[PBE0-D3(BJ)//ωB97X-D3(BJ)] gas-phase AlF(NH2)2 fragmentation yielding AlF(NH2) and NH2 (remark: not checked against measurements): bond dissociation energy (BDE) at 0 K = 4.39 eV
[r2SCAN+rVV10] phenol adsorbed on β-Si3N4(0001) with 6.0 NH2 and 6.0 NH per nm², not dissociated, surface concentration 0.67E14 cm-2: q_ads (Bader, net) = -0.08 e, vacuum-level change caused by the adsorbate = 0.49 eV
[harmonic transition-state theory on optB88-vdW//rev-vdW-DF2] *AlHF → *AlH + *F on Al3Ta(110) (Al-terminated) (remark: the same calculation in rev-vdW-DF2 missed its lab check on barriers): log10(kf/s⁻¹) at 200 °C = 6.8, log10(kf/s⁻¹) at 300 °C = 8.0, log10(kf/s⁻¹) at 400 °C = 8.8, base-10 logarithm of the per-site reverse rate constant in s⁻¹ at 300 °C and unit coverages = 13.1
[r²SCAN] magnesium at the Σ13 (431)[-111] symmetric tilt boundary of body-centered cubic Mo, energetically preferred site, 1.01 nm² of boundary area per solute atom: smallest Mg-Mo spacing around the Mg solute = 2.79 Å, Bader charge on the Mg solute atom = 1.56 e, Voronoi polyhedral volume of the Mg solute atom = 18.7 Å3